Calculated properties

compound; space group; system; theory; remark; electron work function [eV]
Pt2SrAs2(0 0 1) surface; P2_1/c, No. 14; film 13.3 angstroms in thickness; r²SCAN; -; 3.92
AlCuPtTi(1 1 0) surface; F-43m, No. 216; film 6.5 angstroms in thickness; optB88-vdW; -; 4.60
Fe7Ni3; -; (100) film, about 13 Å thick ({110} on the underlying cubic axes), with Ru for the outermost Fe; r²SCAN; doubtful; 4.35
O3-MoLiO2(10-10) surface; -; film 6.4 angstroms in thickness; BEEF-vdW; -; 4.11
ZrSc2O(10-10) surface; P6_3/mmc, No. 194; film 5.4 angstroms in thickness; r²SCAN; -; 3.18
Al4AuPtBa2; -; slab model of the (010) surface, ~8 Å thick, indexed on the ordered crystal's axes; PBEsol; -; 3.74
ZnLa2Si(0 1 0) surface; P2_1/m, No. 11; film 10.3 angstroms in thickness; r²SCAN; -; 2.82
RuSc6P2(10-10) surface; P-62m, No. 189; film 6.2 angstroms in thickness; PBEsol; -; 3.08
GaMg3(3 1 1) surface; Pm-3m, No. 221; film 11.7 angstroms in thickness; v2-sregTM; -; 3.70
LaRhGeO; P4/nmm; (100) surface, 4.1 Å film; WC; doubtful; 4.05
BaPbI; R-3m; sheet, 2 layers; r2SCAN+D3(BJ); doubtful; 4.63
Cu5Mo(1 1 0) surface; P4/mmm, No. 123; film 5.4 angstroms in thickness; PBEsol; -; 4.59
AlAg4(1 1 0) surface; I4/m, No. 87; film 4.5 angstroms in thickness; PBEsol; -; 4.14
Ag8Al; I4/mmm; (100) surface, 12.8 Å film; PBEsol; -; 4.30
Au5Sn4; I4/m; (001) surface, 4.1 Å film; r²SCAN; -; 4.32
CaAu3Zn3; -; (0001) film, about 10 Å thick (on the ordered crystal's own axes), with La for the outermost Ca; PBEsol; -; 3.32
HgAs2(10-11) surface; P-3m1, No. 164; film 8.4 angstroms in thickness; LDA; doubtful; 4.71
Y3C; R-3m; (11-20) surface, 3.5 Å film; optB88-vdW; -; 2.66
Mg2Ag3In; Cmmm; (010) surface, 6.9 Å film; PBEsol; -; 4.27
Zr2Hf2CN(1 0 0) surface; Cmmm, No. 65; film 15.1 angstroms in thickness; r2SCAN+SOC; -; 3.46
TaS2; -; Br(S) in a sheet, substituted fraction x = 1/24; optPBE-vdW; -; 5.41
TaPd; P4/mmm; (110) surface, 3.9 Å film; r2SCAN+SOC; -; 4.14
CrMo2W(1 1 0) surface; P4mm, No. 99; film 6.5 angstroms in thickness; r2SCAN+rVV10; -; 4.87
ZnCu5Au4(0 1 0) surface; C2/m, No. 12; film 7.7 angstroms in thickness; HSE06; -; 4.56
Pt2Ta; -; slab model of the (001) surface, ~10 Å thick, outermost Pt replaced by Pd; HSE06; -; 4.83
Cu2Au7(10-10) surface; P-62m, No. 189; film 20.0 angstroms in thickness; r2SCAN+D3(BJ); -; 5.09
MgPt2In; I4/mmm; (100) surface, 4.2 Å film; PBEsol; -; 4.08
AlRh2Sc3(1 0 1) surface; P4/mmm, No. 123; film 12.3 angstroms in thickness; rev-vdW-DF2; -; 3.80
InSc2N(0 0 1) surface; Cmcm, No. 63; film 6.7 angstroms in thickness; r²SCAN; -; 3.39
In5TaTi6(0 1 0) surface; Cmmm, No. 65; film 6.6 angstroms in thickness; r2SCAN+D3(BJ); -; 4.40
Ag7In3; C2/m; (100) surface, 21.9 Å film; WC; -; 4.01
Zr4TaN4; I4/m; (001) surface, 6.9 Å film; HSE06; -; 2.97